Simulation summary

| formula | space group | case | functional | remark | result |
|---|---|---|---|---|---|
| amorphous InGaZnO4 of low density (5.53 g/cm³) | - | In atom (bonded to 6 O; 3.75 Å from the defect) at interstitial H (charge -1; as H on metal; nearest metals In at 1.8 Å, In at 2.3 Å, Ga at 3.2 Å, Zn at 3.5 Å and Ga at 3.5 Å) | DFT-r2SCAN | such values missed their lab check, which had only other elements; a learned potential made the glass; usually not the lowest form at this charge; the sign means little, as η is near 1 | ¹¹⁵In quadrupole coupling C_Q (eQV_zz/h) 211 MHz; quadrupole asymmetry parameter η 0.93 |
| isolated slab with 2 metal-atom layers built from bulk non-polar Pbcn ZrO2 in the (110) orientation | - | indices in the a, b, c = 5.0, 5.6, 5.2 Å setting, adsorbate-free, no symmetry breaking allowed | r²SCAN on r²SCAN+rVV10 geometries | not checked against measurements; the Pbcn crystal isn't quite a minimum; keeps its phase only while its symmetry is held | surface formation energy (mean of both faces) 1.43 J m⁻²; energy with respect to the bulk monoclinic (P21/c) phase 999.6 meV per cation; absolute vacuum-level difference between the two surfaces 0.00 eV |
| gas-phase reaction [InCl2(OMe)]2 → 2 InCl2(OMe) | - | - | a collision-limit estimate on CCSD(T)//PBE0-D3(BJ) | not checked against measurements | log10 of the upper-bound first-order rate constant (s⁻¹) in the high-pressure limit at 200 °C -6.5; log10 of the upper-bound first-order rate constant (s⁻¹) in the high-pressure limit at 300 °C -1.8; log10 of the upper-bound first-order rate constant (s⁻¹) in the high-pressure limit at 400 °C 1.5 |
| 2-atom Ru nucleus on low-cristobalite SiO2(101) carrying 4.9 Si-H surface species per nm² | - | lowest-energy motif found, surface reactions not excluded | r²SCAN+rVV10 | it reacts with the surface, and a lower structure may well be missing | closest Ru···Ru contact within the cluster 2.24 Å; nearest-neighbor distance to a surface H atom 1.57 Å; cluster net charge from Bader analysis -0.18 e; sum of the Hirshfeld spin moments of the cluster atoms 1.9 μB; cluster/support interaction energy with the isolated cluster kept at its adsorbed geometry (positive for attraction) 3.94 eV |
| gaseous GaMeEt | - | name: ethyl(methyl)gallium | CCSD(T)//ωB97X-D3(BJ) | not checked against measurements | ionization energy without geometry relaxation 6.88 eV; IP_ad 5.89 eV; VEA 0.71 eV; adiabatic EA 1.08 eV; VDE of the anion 1.35 eV |
| amorphous In2O3 | - | O atom (bonded to 3 In; 3.03 Å from the defect) at interstitial H (charge +1; as a hydroxyl; nearest metals In at 2.6 Å, In at 2.6 Å, In at 2.9 Å, In at 3.0 Å and In at 3.2 Å) | LAK on r²SCAN geometries | such values missed their lab check; a learned potential made the glass | ¹⁷O quadrupole coupling C_Q (eQV_zz/h) 3.23 MHz |
| interstitial C at the asymmetric 35.4° grain boundary (1 -4 1)/(-11 -4 5) (Σ27) in bcc Mo | - | site ranked 3 of 67 from the most stable by a learned potential, 0.79 solute atoms per nm² | PBEsol + Landauer transport | the same calculation in r2SCAN missed its lab check on pure metals' clean boundaries | added area-specific resistance vs. the undoped boundary 0.007 fΩ m²; areal resistance 0.916 fΩ m²; mean probability of electron backscattering into the (1 -4 1) grain for incidence from that grain 53.9 %; mean probability of electron backscattering into the (-11 -4 5) grain for incidence from that grain 53.2 %; specific Landauer conductance (per unit area) 0.5850 ×10¹⁵ S/m² |
| β-Si3N4(0001) surface with 6.0 NH2 and 6.0 NH groups per nm² | - | Si atom (in C5H15N2Si; bonded to 2 N and C, and to N of the surface) of the adsorbed product of the step N-H* + SiMe2(NMe2)2 → N-SiMe(NMe2)2* + CH4, adsorption density 0.67 nm⁻² | HSE06 ΔSCF on r²SCAN+rVV10 geometries | its lab check passed, but had no case like this; the product may have lower forms | BE(Si 2p3/2) relative to E_vac of the surface prior to adsorption (single-line experimental calibration) 105.04 eV; Si 2p3/2 BE shift from the substrate signal 0.37 eV |
| breakup of surface-bound CH3CH into an adsorbed CH3C fragment and one hydrogen adatom on the scandium/silicon-terminated (010) face of ScSi (c the shortest axis, b the longest) | - | - | rev-vdW-DF2 | not checked against measurements | ΔEr (each adsorbed species calculated separately) -0.34 eV |
| LuPdAl | #189 | monocrystalline, zero surface specularity, mean over crystallographic orientations | RPBE + a Boltzmann size-effect model | not checked against measurements; its bulk resistivity comes from a calculation that missed its lab check; the phonons aren't converged; the lattice has imaginary phonons at 295 K in one or more functionals | 295 K resistivity of a 5 nm-thick film 48.0 micro-ohm cm; 295 K resistivity of a 10 nm-thick film 39.7 micro-ohm cm; 295 K resistivity of a 20 nm-thick film 35.6 micro-ohm cm; 295 K resistivity of a 50 nm-thick film 33.3 micro-ohm cm |
| amorphous In-Ga-Zn oxide (In:Ga:Zn = 1:2:1) | - | O atom (neighbours Ga at 1.88 Å (which has 4 O), Ga at 1.92 Å (5 O), Ga at 1.93 Å (4 O), Zn at 2.30 Å (5 O); 2.41 Å from the defect) at interstitial H (charge -1; as H on metal; nearest metals Ga at 1.7 Å, Zn at 1.7 Å, Ga at 2.5 Å, Zn at 2.7 Å and Ga at 3.0 Å) | DFT-r2SCAN | such values missed their lab check; a learned potential made the glass; usually not the lowest form at this charge; includes a lasting rearrangement of the glass | ¹⁷O quadrupole coupling C_Q (eQV_zz/h) 4.14 MHz; quadrupole asymmetry parameter η 0.31 |
| InAl7N8 | Cm | Hf on Al's site, an ordered alloy, on the 4b site with 4 N neighbours at a mean 1.89 Å | DFT-HSE06 | a lower state may be missing; this method missed its lab check on levels | E_ZPL (hole capture, initial charge 0) 4.38 eV; Franck–Condon shift for hole capture at charge 0 0.98 eV; avg. phonon energy (h⁺ capture at q = 0) 67 meV; lower bound on the electron–phonon coupling strength (Huang–Rhys S) for hole capture at defect charge 0 14.6; crossing-point barrier for nonradiative multiphonon hole capture by the center in charge state 0 2.97 eV; photoluminescence peak energy for radiative recombination of a valence-band hole with the defect in charge state 0 3.41 eV |
| bare (111) face of copper | - | tricarbonyl(2,3-dimethylbutadiene)ruthenium adsorbed on a full inhibitor layer of ethanol (bound by EtOH → C2H5O* + ½ H2; 4.7 per nm²), 1.48 nm² supercell | transition-state theory on optB88-vdW//r²SCAN+rVV10 | not checked against measurements; with estimated vibrations | common logarithm of k_des in s⁻¹ for the molecularly adsorbed species leaving intact at 150 °C 12.2 |
| the reaction 14 CuAl2(s) + Cu(P(CH3)3)(acac)(g) → 2/3 Al2O3(s) + 8/3 Al4C3(s) + 15 CuAl(s) + AlP(s) + 8 H2(g) | - | acac: acetylacetonate | rev-vdW-DF2 | this method missed its lab check, putting depositions too far uphill | E_elec(products) − E_elec(reactants) -9.52 eV; reaction free energy at 200 °C with each gas at 1 bar -13.74 eV; reaction free energy at 300 °C with each gas at 1 bar -14.25 eV; reaction free energy at 400 °C with each gas at 1 bar -14.76 eV |
| NbNi3 | #59 | crystal structure from r2SCAN, cell edges a, c, b in order of increasing length | r²SCAN + SOC + Boltzmann transport with a constant mean free path | the same calculation in r2SCAN missed its lab check; so anisotropic that a polycrystal's value can lie far from the mean | single-band carrier concentration at 295 K from the absolute value of the mean RH 3.26 ×10²² cm⁻³; carrier Hall mobility normalised to a mean free path of 1 nm at 295 K 1.40 cm² V⁻¹ s⁻¹ |
| ruthenium aluminide | #221 | random distribution of interstitial nitrogen, c = 6.1/100 per lattice site | DFT-PBEsol | - | N(EF) 0.75 states/(eV atom) |
| rutile tin dioxide | #136 | C_O, charge +2, atom: Sn with 5 O at 2.00 to 2.08 Å, 2.2 Å from the defect | DFT-r2SCAN | the vacancy's electrons may be shared out unevenly | Sn Bader charge q (ground state) 2.42 e; shift in the QTAIM atomic charge of Sn from its value in the defect-free crystal -0.16 e |
| Al3Zr | Pm-3m | jump of one host Zr atom into a neighboring Zr vacancy, 4.09 Å jump with fractional vector 1, 0, 0 | DFT-r2SCAN | not checked against measurements; may depend on the cell's size; another atom leaves its site on the way | migration barrier 5.40 eV |
| the gas-phase dissociative ionization e⁻ + In(OH)3 → In(OH)2 + OH⁺ + 2 e⁻ | - | - | B2GP-PLYP-D3(BJ)//ωB97X-D3(BJ) | not checked against measurements | thermochemical onset at 0 K 16.42 eV |
| gas-phase dissociative electron attachment e⁻ + GeH2(NMe3) → GeH(NMe3) + H⁻ | - | - | B2GP-PLYP-D3(BJ)//ωB97X-D3(BJ) | not checked against measurements | thermochemical onset at 0 K 2.44 eV |
| the reaction CH3N(CH)CH2* → CH3N(CH)CH* + H* on Ni(111) | - | - | optB88-vdW//rev-vdW-DF2 | the same calculation in rev-vdW-DF2 missed its lab check | barrier height from the adsorbed reactant to the transition state 0.60 eV |
| isolated slab with 8 metal-atom layers built from bulk non-polar Pbcn HfO2 in the (100) orientation | - | indices based on a 4.9 × 5.7 × 5.2 Å unit cell, bare surfaces | r²SCAN+rVV10 | not checked against measurements | layer-averaged cation Bader charge (cation layer 1 from the surface, mean of top and bottom) 2.54 e; layer-averaged cation Bader charge (cation layer 2 from the surface, mean of top and bottom) 2.66 e; layer-averaged cation Bader charge (cation layer 3 from the surface, mean of top and bottom) 2.67 e; layer-averaged cation Bader charge (cation layer 4 from the surface, mean of top and bottom) 2.67 e |
| anatase TiO2 with 1 Hf for Ti in 16 formula units | - | stress-free, space group P-4m2, the ideal anatase cell's axes a ≤ b | r²SCAN+rVV10 | not checked against measurements | unit-cell edge length a 3.788 Å; lattice constant b 3.788 Å; c lattice parameter 9.601 Å; V/Z 34.44 Å³ |
| attack of aqueous HCl on SiH(SiH3)2–H (molecular model of Si) with Si–H bond rupture | - | direct reaction with 1 M pre-associated etchant without forming an adduct, 3 extra explicit solvent waters | ωB97M-V/SMD//B3LYP-D4 | this method missed its lab check | relative electronic energy of the pre-reactive complex (separated reactants set to zero) -19.7 kJ/mol; electronic energy of the transition state relative to the separated reactants (Si-Cl forms, Si-H breaks and 2 H transfers) 63.7 kJ/mol; Eel(product complex) − Eel(separated reactants) -42.3 kJ/mol |